Computed values

Crystal & Symmetry & Functional & Result \\
\hline
Zn$_2$NI & Pnma & r2SCAN + spin-orbit coupling & spin-splitting energy ΔE (VB) 0.00 meV; α (VB spin splitting) 0.00 eV Å; spin splitting Δ$_{CB}$ 0.00 meV; linear spin-splitting coefficient of the conduction band 0.00 eV Å \\
NaRhTe$_2$ & P$\bar{3}$m1 & r2SCAN + spin-orbit coupling & spin-splitting energy ΔE (VB) 0.00 meV; α (VB spin splitting) 0.00 eV Å; spin splitting Δ$_{CB}$ 0.00 meV; linear spin-splitting coefficient of the conduction band 0.00 eV Å \\
Li$_2$PtS$_2$ & Immm & r2SCAN + spin-orbit coupling & spin-splitting energy ΔE (VB) 0.00 meV; α (VB spin splitting) 0.00 eV Å; spin splitting Δ$_{CB}$ 0.00 meV; linear spin-splitting coefficient of the conduction band 0.00 eV Å \\
BaMgCdF6 & Imma & r2SCAN + spin-orbit coupling & spin-splitting energy ΔE (VB) 0.00 meV; α (VB spin splitting) 0.00 eV Å; spin splitting Δ$_{CB}$ 0.00 meV; linear spin-splitting coefficient of the conduction band 0.00 eV Å \\
Tl2Mo7O22 & C2/c & r2SCAN + spin-orbit coupling & spin-splitting energy ΔE (VB) 0.00 meV; α (VB spin splitting) 0.00 eV Å; spin splitting Δ$_{CB}$ 0.00 meV; linear spin-splitting coefficient of the conduction band 0.00 eV Å \\
Sr$_3$In$_2$(SeO$_3$)$_6$ & R$\bar{3}$c & r2SCAN + spin-orbit coupling & spin-splitting energy ΔE (VB) 0.00 meV; α (VB spin splitting) 0.00 eV Å; spin splitting Δ$_{CB}$ 0.00 meV; linear spin-splitting coefficient of the conduction band 0.00 eV Å \\
Ba7Cu3H17 & P31c & r2SCAN + spin-orbit coupling & spin-splitting energy ΔE (VB) 3 meV; spin splitting Δ$_{CB}$ 0.00 meV \\
CsRb$_2$K$_3$F$_6$ & C2/m & r2SCAN + spin-orbit coupling & spin-splitting energy ΔE (VB) 0.00 meV; α (VB spin splitting) 0.00 eV Å; spin splitting Δ$_{CB}$ 0.00 meV; linear spin-splitting coefficient of the conduction band 0.00 eV Å \\